Computed values

| compound | space group | system | theory | remark | result |
|---|---|---|---|---|---|
| rutile titanium dioxide | P42/mnm | Al_Ti, charge 0, spin 1/2, about C1 symmetry, nucleus: Al with 6 O at 1.87 to 1.95 Å, part of the defect, 1.95 Å from the atom with the most spin | PBEsol on HSE06 geometries | the isotropic part lacks core polarization | a_iso(²⁷Al) -15.8 MHz; ²⁷Al anisotropic hyperfine constant b (A∥ = a + 2b) 0.66 MHz |
| the aqueous cleavage of the Si-N bond of SiF3-N(SiH3)2 (a cluster model of silicon nitride) by H3PO4 | - | 3 further explicit waters, etchant at 1 mol/L, associative path | PBE0-D3(BJ)/SMD//B3LYP-D4 | this method missed its lab check | Gibbs energy ΔG of the post-reactive complex relative to the reactants at infinite separation (25 °C) -11.4 kJ/mol |
| amorphous In-Ga-Zn-O (In:Ga:Zn = 2:1:3) | - | O atom (bonded to 2 In and 2 Zn; to 3 In and 2 Zn without the defect; 3.16 Å from the defect) at an O vacancy holding one H (charge -1; as H on metal; the missing O was bonded to 1 In and 2 Zn; nearest metals Zn at 1.9 Å, Zn at 2.2 Å, In at 2.4 Å, In at 2.8 Å and Zn at 3.1 Å) | HSE06 on r2SCAN geometries | such values missed their lab check; a learned potential made the glass; it may ionize in a larger cell; metals trap two of the electrons, and in HSE06 such forms are almost never as stable as charge +1; the sign means little, as η is near 1 | oxygen-17 quadrupolar coupling C_Q -1.98 MHz |
| O_N substitutional defect at the 180° DW on (21-30) in wz-AlN | - | inversion domain boundary (IDB*) stepping via migration of its kinks, kink spacing 2½ cells, +2% biaxial strain normal to the polar axis, q = +1, 82 Å² of wall per defect | r2SCAN+rVV10 | not checked against measurements | barrier to domain-wall motion in the defect-free reference, same wall area 0.835 eV |
| initially bare W(110), after adsorbing 21.2 O per nm² | - | 0.85 nm² cell | r2SCAN+rVV10 | a rebuilt layer, which a real surface needn't reach; this coverage is unstable against its neighbours, or a lower structure was missed | average Bader charge before modification on lifted surface W bonded to 4 added O -0.07 e; average Bader charge after modification on lifted surface W bonded to 4 added O 2.92 e; pre-modification mean bond distance of intact back bonds to W for lifted surface W coordinated by 4 added O 2.738 Å; mean interatomic distance r(W–W) in the intact back bonds once the surface is modified, for a lifted surface W with 4 added O attached 3.278 Å |
| Sn + Sb system (two neutral atoms in free space) | - | lowest electronic state obtained, classical binary collision, repulsive part of the potential only, energy in the centre-of-mass frame | scalar-relativistic CCSD(T) | not checked against measurements | σ_m at 100 eV 5.55 Å²; σ_m at 300 eV 3.64 Å² |
| bare Au(111) | - | ordered monolayer of the phosphonic acid C12H27O3P (R-PO(OH)2 → RPO3H* + ½ H2, R = dodecyl), 4.58 molecules per nm², 1 per cell | optB88-vdW on rev-vdW-DF2 geometries | not checked against measurements; without the herringbone reconstruction | average reaction energy per adsorbate (uncoated surface and gas as reference, negative = favourable) -1.91 eV |
| silicon nitride | P63/m | β-Si3N4 prototype, stretched along [2-1-10] with all other strains free to relax | r²SCAN | - | [0001] lateral strain at a longitudinal tensile strain of 15% -0.9 %; [0001] lateral strain at a longitudinal tensile strain of 17.5% -0.9 %; [0001] lateral strain at a longitudinal tensile strain of 20% -0.9 %; [0001] lateral strain at a longitudinal tensile strain of 21.6% -1.0 %; [0001] lateral strain at a longitudinal tensile strain of 22.5% -1.0 %; [0001] lateral strain at a longitudinal tensile strain of 23.1% -0.7 % |
| gaseous Mo(PF3)3 | - | name: tris(trifluorophosphine)molybdenum | ωB97X-D3(BJ) | - | Mo–P distance (center to ligand) 2.190 Å; ∠P–Mo–P 88 deg |
| splitting of surface-bound CH2CHC into surface-bound CHCHC and one hydrogen adatom on the molybdenum/silicon-terminated (110) face of tetragonal MoSi2 | - | - | RPBE//rev-vdW-DF2 | - | forward barrier E_a,fwd, referenced to the adsorbed reactant 1.21 eV |
| CuAu-ordered Ga0.5Al0.5As | - | P_Ga, alloy with ordered site occupancies | DD-RSH-CAM | - | nearest-neighbour P–As distance, charge state -1 2.37 Å; P off-site displacement, q = -1 1.16 Å |
| germanium | - | N_Ge–Si_Ge, at the measured lattice, charge +1, C3v symmetry, local vibrational mode: the highest of 4, shared by the defect's N and Si | GGA-PBEsol | - | vibrational wavenumber in the harmonic approximation using a cell with 64 sites and a single k point 482 cm^-1 |
| gallium nitride | - | Ge_N, charge +1, spin 1, about C3v symmetry, nucleus: N with 4 Ga at 1.92 to 1.97 Å, 3.24 Å from the atom with the most spin, mean of 6 alike | r2SCAN on HSE06 geometries | in a test radical the isotropic part was over 25% off the all-electron value | isotropic part of the nitrogen-14 hyperfine tensor 7.35 MHz; b(¹⁴N) in A∥ = a + 2b 2.35 MHz |
| Tl_i in CDO (SiCOH), CH3/Si = 2/3 | - | mean of per-cell minimum-energy sites | r²SCAN | not checked against measurements; the glass is a bond-switching model; charge or spin leaves the guest in some cells; inside a band | E(2+/+) - E_VBM -1.14 eV |
| second transition state in the aqueous cleavage of the Si-C bond of Si(OH)3-CH2NH2 (a cluster model of a low-k film, as made or after a plasma) by OH⁻ | - | 3 further explicit waters, etchant at 1 mol/L, associative path; at this point: Si-C breaks and H transfer | ωB97M-V/SMD//B3LYP-D4 | - | WBI(Si–C_leaving) 0.23; q_IAO(central Si) 1.82 e; IAO charge on the leaving C -0.69 e |
| ferroelectric Pca2_1 Hf0.5Zr0.5O2(111) film sandwiched between Ru(0001) electrodes under short-circuit conditions | - | 6 cation planes thick, ordered alloy, hcp Ru strained to fit the film, abrupt single-domain model, polarization counted from cubic fluorite, with 1/4 O removed for each outermost cation at its top interface, polarized away from the top interface | PBEsol with a finer k-mesh on r2SCAN+rVV10 geometries | not checked against measurements; includes any change in the interface's reconstruction | O extraction energy from the stoichiometric interface (μ_O from O2 at 0 K, no correction applied) 3.50 eV per O removed |
| F-43m SiGe host with indium incorporated at 1.56% of the silicon lattice positions (3.7×10²⁰ cm⁻³) | - | ordered alloy phase, periodic dopants in the neutral charge state, undoped r2SCAN lattice vectors, spin-orbit effects omitted | LAK on r2SCAN geometries | not checked against measurements | no. of itinerant holes per dopant atom 1 |
| gaseous Ir(C5Me5)(C2H4) | - | name: (ethylene)(pentamethylcyclopentadienyl)iridium | ωB97M-V without VV10//ωB97X-D3(BJ) | not checked against measurements | average static electronic dipole polarizability 26.2 Å3 |
| amorphous form of In2O3 | - | O atom (bonded to 3 In; 3.75 Å from the defect) at an O vacancy (charge +2; the missing O was bonded to 4 In; nearest metals In at 2.2 Å, In at 2.5 Å, In at 2.9 Å, In at 3.0 Å and In at 3.6 Å) | r²SCAN | such values missed their lab check; a learned potential made the glass | oxygen-17 quadrupolar coupling C_Q 5.50 MHz; asymmetry parameter of the nuclear quadrupole interaction 0.42 |
| amorphous InGaZnO4 of low density (4.75 g/cm³) | - | Zn atom (neighbours O at 1.86, 1.87 and 1.94 Å; nearest metal Zn at 3.07 Å; 2.03 Å from the defect) at an O vacancy (charge +2; the missing O was bonded to 1 In and 3 Zn; nearest metals In at 2.0 Å, Zn at 2.0 Å, Zn at 2.3 Å, Zn at 3.1 Å and Zn at 3.2 Å) | LAK ΔSCF on r2SCAN geometries | not checked against measurements; a learned potential made the glass; without the cell's charged background, about 0.2 eV higher per unit of positive charge | ΔE_B(Zn 2p) with respect to the pristine-film Zn average 0.70 eV |
| gas-phase reaction BiF3 + H2O → BiF2(OH) + HF | - | - | PBE0-D3(BJ) | not checked against measurements; the saddle lies below the separated products; the barrier from the reactants' complex may be much higher | enthalpy of activation, ΔH‡, at T = 298 K for a single step, with separated reactants as the zero of enthalpy 0.7 kJ/mol; entropic term ΔS‡ of the one-step barrier at 298 K and 1 bar, measured from separated reactants -142 J/(mol K) |
| 10-cation-layer free-standing (110) slab of NaCl-type MgO (Fm-3m) | - | 2×2 cell, with 2 × (O replaced by 2 F) on each face per 50 Å² cell | r2SCAN+rVV10 | not checked against measurements | surface energy per unit area (mean of both faces, relative to the crystal and free HF and H2O at 0 K) 0.23 J/m2; energy relative to the bulk rock salt (Fm-3m) phase and free HF and H2O at 0 K 34.7 meV per cation; reaction energy relative to the bare film per O replaced by 2 F, consuming HF and releasing H2O (negative if favorable) -3.836 eV; absolute electrostatic potential energy difference between the vacuum regions on either side of the slab 0.00 eV; ionization energy shift with respect to the bare film (referenced to the bulk band edge, average of both faces) 1.86 eV |
| amorphous In-Ga-Zn oxide (In:Ga:Zn = 1:2:1) | - | O atom (bonded to 2 In and 2 Zn; 2.94 Å from the defect) at interstitial H (charge +1; as a hydroxyl; nearest metals Zn at 2.4 Å, In at 2.6 Å, In at 2.6 Å, Ga at 2.9 Å and Ga at 3.0 Å) | HSE06 on r2SCAN geometries | such values missed their lab check; a learned potential made the glass | oxygen-17 quadrupolar coupling C_Q 1.98 MHz |
| monoclinic ZrO2 | P21/c | interstitial H next to interstitial O, charge -1, C1 symmetry | PBEsol at r2SCAN's lattice | - | H···O distance from the defect H atom to the nearest acceptor it points toward 1.929 Å; oxygen–hydrogen bond distance in the defect center 0.982 Å |